Calculated properties

An O atom (bonded to 2 In and 2 Zn; 3.79 Å from the defect) at an O vacancy holding two H (charge +2; as one H on metal and a hydroxyl; the missing O was bonded to 2 In, 1 Ga and 1 Zn; nearest metals Zn at 2.0 Å, Ga at 2.1 Å, In at 2.6 Å, In at 2.7 Å and Ga at 3.3 Å) in low-density amorphous InGaZnO$_{4}$ (4.75 g/cm³) was studied in HSE06 on r²SCAN geometries (remark: such values missed their lab check; a learned potential made the glass), where its quadrupole coupling C_Q of ¹⁷O equals 2.79 MHz. An O atom (bonded to 3 In; 2.52 Å from the defect) at interstitial H (charge -1; as H on metal; nearest metals In at 1.9 Å, In at 1.9 Å, In at 3.0 Å, In at 3.1 Å and In at 3.4 Å) in amorphous In-Zn oxide (In:Zn = 2:1) was studied in HSE06 on r²SCAN geometries (remark: such values missed their lab check; a learned potential made the glass; the structure isn't a minimum in HSE06; usually not the lowest form at this charge), where its quadrupole coupling C_Q of ¹⁷O equals 3.78 MHz. Within DD-r²SCAN, Na on Mg's site next to a vacancy of O in MgO (space group Fm-3m) (in its lowest form at each charge) (remark: not checked against measurements) is found to have a transition level above valence band (+1/0) of 4.16 eV, a pressure coefficient of the transition level's height above the valence band (+1/0) of -12 meV/GPa and a pressure coefficient of the transition level's depth below the conduction band (+1/0) of 77 meV/GPa. interstitial F in amorphous In-Zn oxide (In:Zn = 5:1) (at a site where it rests at charge -1 as a fluoride ion, with F bonded to In at 2.14 Å, In at 2.21 Å, Fermi level at the conduction band minimum, against ½F2) was studied in HISS (remark: a learned potential made the glass; not checked against measurements; one site in one model), where its formation energy (charge -1) equals -3.55 eV. N_O in amorphous In-Ga oxide (In:Ga = 1:2) (O site originally coordinated by three Ga atoms at 1.88, 1.91 and 1.95 Å) was studied in r²SCAN (remark: a learned potential made the glass; not checked against measurements, and a related check on crystals missed; one site in one model), where its transition level above valence band (+1/-1) equals 0.98 eV. Within r²SCAN+rVV10, the reaction P (adatom) + As (top layer) → P (top layer) + As (adatom) (an adatom's exchange into the top layer) on clean arsenic-terminated silicon (001) surface, 2×1 (periodic surface cell, 2.36 nm²) is found to have a zero-point correction to the activation barrier of -0.01 eV and a zero-point correction to the reaction energy of 0.00 eV. Within harmonic transition-state theory on rev-vdW-DF2, the reaction SiBrCl3* → SiCl3* + Br* on Si-terminated TiSi(210) (axes b < c < a) (remark: this method missed its lab check on barriers) is found to have a log10 of the forward rate constant in s⁻¹ (200 °C) of 9.4, a log10 of the forward rate constant in s⁻¹ (300 °C) of 10.0, a log10 of the forward rate constant in s⁻¹ (400 °C) of 10.3, a log10 of the backward rate constant in s⁻¹ (300 °C, per site at unit coverages) of -5.8 and a log10 of the reaction probability per collision from the gas (300 °C) of -1.2. A vacancy of Ga next to a vacancy of P in zinc-blende GaP (space group F-43m) (charge +2, spin 1, about Cs symmetry, nucleus: P with 4 Ga at 2.36 to 2.37 Å, 7.63 Å from the atom with the most spin, mean of 2 alike) was studied in DD-PBE0 on HSE06 geometries, where its net spin on the atom (in its Voronoi cell) equals 0.035 electrons.